DFT results

With r²SCAN+U, we obtain for NiGe2O6 (No. 136) a shear modulus of 134 GPa and a Young's modulus of 342 GPa.
Calculations on Cu15O12(AsO4)2 (No. 2) with r²SCAN yield a shear modulus of 38 GPa and a Young's modulus of 104 GPa.
With r²SCAN, we obtain for BaSrAlNbO6 (F-43m) a shear modulus of 111 GPa and a Young's modulus of 277 GPa.
Calculations on La4Tc3O10(OH)4 (C2) with r²SCAN+rVV10 yield a shear modulus of 53 GPa and a Young's modulus of 138 GPa.
Calculations on MgAl2TeSe3 (No. 62) with r²SCAN+rVV10 yield a shear modulus of 27 GPa and a Young's modulus of 71 GPa.
Calculations on ScCo2Sn (I4/mmm) with r²SCAN yield a shear modulus of 85 GPa and a Young's modulus of 208 GPa.
Calculations on Ti7B12 (No. 71) with r²SCAN yield a shear modulus of 253 GPa and a Young's modulus of 567 GPa.
Calculations on CaAl2Te4 (No. 125) with r²SCAN+rVV10 yield a shear modulus of 17 GPa and a Young's modulus of 43 GPa.
With r²SCAN, we obtain for MnGa3As4 (No. 215) a shear modulus of 21 GPa and a Young's modulus of 56 GPa.
Calculations on Ba2ZrMoO6 (P4/mmm) with r²SCAN+U yield a shear modulus of 97 GPa and a Young's modulus of 245 GPa.
Calculations on CoGeS3 (No. 20) with r²SCAN yield a shear modulus of 25 GPa and a Young's modulus of 62 GPa.
With r²SCAN, we obtain for V6MnSn (Pm-3) a shear modulus of 90 GPa and a Young's modulus of 227 GPa.